DFT results

compound, space group, case, theory, result
3C-SiC, "F-43m, no. 216", "+1.5% shear, axes [001] and [110]", GFN1-xTB (tight binding), strain-induced change in total energy 1.398 meV atom⁻¹; shearing stress 2.657 GPa
Au1 Cu1 Sn2, "P-3m1, no. 164", "biaxially strained by +3% in the (0001) plane, cell otherwise fixed", PET-OMat-S (machine-learned potential), strain-induced change in total energy 17.82 meV atom⁻¹; mean in-plane normal stress in the tension-positive convention 4.115 GPa